Cd<sub>2</sub>SiO<sub>4</sub> (cadmium orthosilicate) (No. 139)
functional: r2SCAN meta-GGA
E<sub>f</sub>: -1.82 eV atom⁻¹

K<sub>2</sub>MgZnF<sub>6</sub> (No. 225)
functional: mBJ
theoretical bandgap energy: 8.50 eV